Computed values

formula; space group; case; method; result
Mg5SeS3Te; Cm, no. 8; -; M06; theoretical E_g 3.5 eV
(1 0 0)-oriented Ca2CdAsSb surface; Cmc2_1, no. 36; slab thickness = 8.8 Å; rSCAN; E_vac − E_VBM 3.9 eV
MgSc5Ir4; P4/mmm; -; PET-MAD-S 1.6 (machine-learned potential); frequency of the lowest Γ-point optical mode (negative values denote imaginary frequencies) 43.48 cm-1
Mg3Y3CuGe2; P-62m, no. 189; -; LDA; DOS within ~0.4 eV of E_F 0.374 states/eV per atom
VNi2Zn; P4/mmm, no. 123; -; PET-OMat-S (machine-learned potential); V/N 12 A^3/atom
(10-11)-oriented Nb3N2 surface; R-3c, no. 167; slab thickness = 8.7 Å; LDA; DOS within ~0.2 eV of E_F 0.509 states/eV per atom
CrB-type NiB; -; As substitutional on Ni, on 1 of 12 sublattice sites; PBEsol; energy of substitution 4.8 eV
Ga5PAs2Sb2; I-4m2; neutral P-on-As antisite, 30-atom cell; DD-RSH-CAM; "theoretical widest gap in the density of states around E_F 0.766 eV; theoretical energy gap between occupied and unoccupied states 0.766 eV"
ScPtSn; F-43m; (110) surface, 11.2 Å film; WC; DOS within ~0.2 eV of E_F 0.708 states/eV per atom
Ba2Ir3O9; I23, no. 197; Sr substitutional on Ba, on 1 of 4 sublattice sites; r²SCAN; "cell length a 9.420 Å; average nearest-neighbor distance at the 9-coordinate dopant site 2.756 Å; relative change in volume per atom -1.014 %"
Au2AgAlTe4; I-42m; neutral Au-on-Te antisite, 32-atom cell; r²SCAN; DOS within ~0.4 eV of E_F 0.509 states/eV per atom
D022 TaPd3; I4/mmm, no. 139; Sc substitutional on Ta, 20% Sc doping; SOGGA; DOS within ~0.4 eV of E_F 0.423 states/eV per atom
BeZnTe2; I-42d; (110) surface, 10.3 Å film; r²SCAN; electron affinity 3.3 eV
Sn5Se6; C2/m; In substituting for Sn (site 3 of 3), 5% In; r²SCAN; DOS within ~0.4 eV of E_F 0.368 states/eV per atom
Ba4NiSbO8; P2/m, no. 10; Sr substitutional on Ba (site 2 of 2), on 1 of 8 sublattice sites; PBEsol+DMFT; "largest persistent d-electron local moment in the paramagnet 1.045 μB; maximum short-time (τ = 0) d-shell moment 1.385 μB"
(1 0 0)-oriented PbSnSe2 surface; P4/nmm, no. 129; slab thickness = 6.5 Å; r²SCAN; electron affinity 3.9 eV
Zr3HfTi2Pd6; Cmmm, no. 65; -; optB88-vdW; DOS within ~0.4 eV of E_F 1.088 states/eV per atom
Ag2AlF5; -; film with its surfaces parallel to the (010) planes, about 14 Å thick, orientation given in the ordered crystal's axes, with bromine in place of the outermost fluorine; r²SCAN; E_vac − E_VBM 6.8 eV
Ba5Zn4Cd2; Amm2; -; PET-OMat-S (machine-learned potential); "polycrystalline shear wave velocity 1.172 km/s; Debye temperature derived from elastic moduli 120.9 K"
In2MnHfTiS6; C2; -; r²SCAN; V/N 23 A^3/atom
GeSi4C4Sn; Cm, no. 8; Ga substitutional on Ge, on 1 of 5 sublattice sites; HSE06; energy of substitution -0.2 eV
Sc6ZnBi2; P-62m; (10-10) surface, 20.2 Å film; r²SCAN; "average nearest-neighbor distance ⟨d_NN⟩ 2.900 Å; film thickness (nucleus to nucleus) 18.25 Å; minimum nearest-neighbour distance 2.730 Å"
Ba6IrPt2; R-3, no. 148; Cu substitutional on Ir, on 1 of 4 sublattice sites; SevenNet-0 (machine-learned potential); energy of substitution 0.2 eV
B2 RuAl; -; Pd substitutional on Ru, on 1 of 16 sublattice sites; HSE06; DOS within ~0.4 eV of E_F 0.511 states/eV per atom